Simulation summary

tetragonal CeNi₂GaAs in #107
functional: PBE
remark: doubtful
D(E) averaged from about 0.2 eV below to about 0.2 eV above E_F: 1.324 states/eV per atom

orthorhombic lanthanum orthoantimonate in #60, (0 0 1)-oriented surface, t_film = 7.7 Å
functional: r²SCAN+D3(BJ)
VBM depth below vacuum: 6.51 eV

SbAsN₂, 2D sheet
functional: PBEsol
remark: doubtful: it includes the strain energy of another functional's geometry
mixing energy relative to isostructural AsN and SbN sheets: -2.625 meV/atom

ScInSiGeO7 in P1
functional: PBEsol
calculated density: 4.607 g/cc
mean nearest-neighbor separation: 1.757 Å
a-axis lattice constant: 4.829 Å
unit-cell parameter b: 5.437 Å
lattice parameter c: 5.441 Å
mean nearest-neighbour (NN) distance of silicon for a coordination number of 4: 1.642 Å

tetragonal MoWSi₄ in #129, (1 0 0)-oriented surface, t_film = 8.1 Å
functional: PBE
E_surf: 2.63 J m-2

TaNb3As2P2 in Pmm2, Si substituting for As (next to 4 Nb and 2 Ta), 25% Si
functional: PBEsol
a-axis lattice constant: 3.355 Å
unit-cell parameter b: 3.394 Å
lattice parameter c: 11.42 Å
mean dopant–neighbour distance over the 6 closest atoms: 2.572 Å
per-atom volume change ΔV/V_0: -0.425 %

L10 NiPt in #123, point defect Va_{Ni}[0], 32 atoms/cell
functional: PBEsol
average outward breathing displacement of the defect's nearest neighbours: -0.023 Å
largest displacement of a host atom: 0.037 Å

orthorhombic CrFe₂ in #69, (0 0 1)-oriented surface, t_film = 17.8 Å
functional: PBE
remark: not the ground state
D(E) averaged from about 0.2 eV below to about 0.2 eV above E_F: 1.009 states/eV per atom
near-E_F spin polarization: 22.72 %
highest spin moment of any atom: 2.153 Bohr magnetons

trigonal Al₃P₂As in #156, (112̄0)-oriented surface, t_film = 9.9 Å
functional: HSE06
EA: 4.43 eV

Heusler ZrCo₂Sn in #225, (1 1 0)-oriented surface, t_film = 4.4 Å
functional: PBEsol
mean nearest-neighbor separation: 2.442 Å
slab thickness between the outermost nuclei: 2.407 Å
closest atom–atom distance: 2.388 Å

orthorhombic IrPt in #59, (0 1 0)-oriented surface, t_film = 11.6 Å
functional: r²SCAN
vacuum work function: 5.66 eV

orthorhombic SnSiO₄ in #65
functional: LDA
V/N: 9.9 Å3/atom

orthorhombic Ti₂Ni₂GeSi in #31
functional: PBEsol
V/N: 13.3 Å3/atom

monoclinic lithium hafnate in #15, (0 1 0)-oriented surface, t_film = 13.4 Å
functional: PBEsol
mean nearest-neighbor separation: 1.990 Å
slab thickness between the outermost nuclei: 12.22 Å
closest atom–atom distance: 1.946 Å

vacancy-ordered double perovskite rubidium hexabromostannate
functional: LDA
remark: doubtful: it includes the strain energy of another functional's geometry
E_form: -1.49 eV atom⁻¹

hexagonal SrCuSb in #194, point defect Se_{Sb}, sublattice concentration 1/8
functional: SevenNet-l3i5 (machine-learned potential)
ΔE_sub: -0.77 eV

orthorhombic zinc silicon nitride, (1 0 0)-oriented surface, t_film = 7.9 Å
functional: HSE06@PBE
EA: 3.11 eV

monoclinic Hf₂TaNbC₄ in #12, point defect Va_{Hf}[0] (site 1 of 3), 32-atom simulation cell, with respect to the elemental phases
functional: PBE
remark: doubtful: it relaxed to a cell whose proportions differ from the given one's by over 8%
formation enthalpy: 6.36 eV

WMoO6 in Pmn21, sheet, 1 layer
functional: PBE
calculated minimum vertical band gap: 1.919 eV

Ge3Si in P3m1, neutral Si vacancy (site 2 of 3), 48-atom cell
functional: PBEsol
average outward breathing displacement of the defect's nearest neighbours: -0.335 Å
largest displacement of a host atom: 0.641 Å

orthorhombic TiMo in #65, point defect Va_{Mo}[0], 32 atoms/cell
functional: r²SCAN
average outward breathing displacement of the defect's nearest neighbours: -0.018 Å
largest displacement of a host atom: 0.163 Å

Ge2Se3S in Cm
functional: r²SCAN+D3(BJ)
remark: doubtful: it includes the strain energy of another functional's geometry
E_form: -0.31 eV atom⁻¹

trigonal Sn₂SiGe₃ in #156, (112̄0)-oriented surface, H-terminated 6.3 Å slab
functional: LDA
EA: 3.35 eV

monoclinic Ru₂PtNi in #8
functional: MACE-MPA-0 (machine-learned potential)
remark: without LO-TO splitting
top zone-centre optical mode: 198 cm⁻¹

rhombohedral Al₅P₄As in #160, point defect Va_{P}[0] (site 1 of 4), 30 atoms/cell
functional: r²SCAN+D3(BJ)
remark: doubtful
calculated widest DOS gap near the Fermi level E_F: 0.716 eV

FeCoB2 in Pmn21, (100) surface, 9.0 Å film
functional: PBEsol
mean nearest-neighbor separation: 1.924 Å
slab thickness between the outermost nuclei: 7.414 Å
closest atom–atom distance: 1.790 Å

chalcopyrite zinc germanium phosphide in #122, (1 1 0)-oriented surface, t_film = 9.7 Å
functional: optB86b-vdW
remark: doubtful: it includes the strain energy of another functional's geometry
E_surf: 0.95 J m-2

TaMoS2Se2 in R3m, neutral Ta-on-Mo antisite, 24-atom cell
functional: optB88-vdW
D(E) averaged from about 0.4 eV below to about 0.4 eV above E_F: 0.464 states/eV per atom

cubic potassium iodide in #221, point defect Te_{I}, sublattice concentration 1/16
functional: PBEsol
ΔE_sub: 2.67 eV

GaAlN₂, (112̄0)-oriented slab, film thickness ~8 Å
functional: PBE
calculated minimum vertical band gap: 2.159 eV

indium arsenide, point defect Va_{As}[0], As-rich case, periodic cell with 32 atoms
functional: PBE+D3
formation enthalpy: 2.62 eV

monoclinic Mo₃Ge₂Si₄ in #12
functional: PBE
V/N: 14.2 Å3/atom